DFT results

Y$_{3}$PbC [Pm$\bar{3}$m, no. 221] by rev-vdW-DF2 => atomic volume 23.6 A^3/atom
LiAlGe [P4/nmm] by DFT (r2SCAN) (remark: doubtful) => electronic DOS in a window of about ±0.2 eV centered on the Fermi energy 0.080 states/eV per atom